* WC-type TaC (P-6m2), (11-20) surface, 9.1 Å film: DFT-PBEsol density of states within about 0.2 eV of the Fermi energy 0.549 states/eV per atom
* beta-Mg2Si(1 1 0) surface, 11.2 Å slab: DFT-r2SCAN calculated VBM–CBM gap 0.60 eV [observed: bulk Mg2Si (Fm-3m): band gap = 0.78 eV (0 K)]
* Mg3CuAg4 (C222): PET-OMAD-S (machine-learned potential) bulk modulus 80 GPa
* tetragonal WSi2 (I4/mmm), neutral W vacancy, 27-atom cell, Si-rich: PET-OMAD-S (machine-learned potential) E_form 2.09 eV
* α-cristobalite SiO2 (P43212, tetragonal), Sn at the Si position (Sn_Si), sublattice concentration 1/8: DFT-PBEsol substitution energy 4.75 eV
* Mg7Li (P-6m2, hexagonal), Pb at the Mg position (Pb_Mg) (site 2 of 3), sublattice concentration 1/21: DFT-PBEsol a 6.334 Å, lattice parameter c 5.104 Å, average distance from the dopant site to its 12 nearest neighbors 3.170 Å, relative change in mean atomic volume 0.720 %
* PdAg2(1 0 0) surface (C2/m, monoclinic), 4.6 Å slab: DFT-PBE (remark: doubtful: it includes the strain energy of another functional's geometry) surface energy σ 1.04 J/m²
* ordered Sc0.5Ga0.5N(11-20) surface (P3m1, trigonal), 8.4 Å slab: PW91 (remark: doubtful: it includes the strain energy of another functional's geometry) surface energy σ 1.55 J/m²
* TaNbV2O8 (P-1, triclinic): CHGNet 0.3.0 (machine-learned potential) Voigt–Reuss–Hill shear modulus 52.44 GPa, E_VRH 143.2 GPa, highest Gamma-point phonon wavenumber of the calculated cell 725.3 cm⁻¹, Poisson's ratio ν_H in the Hill approximation 0.365, longitudinal sound velocity v_l (polycrystalline) 6.398 km/s, shear sound speed (polycrystalline) 2.950 km/s
* In3GaSe3S (P3m1), neutral Ga interstitial, 32-atom cell: DFT-r2SCAN calculated maximum bandgap in the neighbourhood of the Fermi energy 1.018 eV, calculated energy of the lowest unoccupied state relative to the highest occupied state 0.000 eV
* Cd2Hg2Zn4P4BrCl3 (Fmm2, orthorhombic): HSE03 calculated VBM–CBM gap 2.00 eV
* TiB(0 1 0) surface (Pnma, orthorhombic), 9.1 Å slab: DFT-PBE density of states within about 0.2 eV of the Fermi energy 0.618 states/eV per atom
* Si-I(0 0 1) surface, 8.2 Å slab, dangling bonds saturated with H: DFT-PBEsol ionization energy 5.14 eV
* CsRb3Au7Sn2 (R3m, rhombohedral): DFT-PBEsol crystallographic density D_x 8.545 g/cm^3, avg. NN distance r_NN 2.924 Å, a 6.829 Å, lattice parameter c 28.95 Å, mean Cs–neighbor distance (17 nearest neighbors) 3.870 Å, mean Rb–neighbor distance (17 nearest neighbors) 3.917 Å
* beta-brass (CuZn) (Pm-3m), (110) surface, 6.3 Å film: DFT-PBE surface energy σ 1.07 J/m²
* BiSbSeTe2 (P2/m, monoclinic), sheet, 2-layer stack: HSE03 CBM depth below vacuum 4.48 eV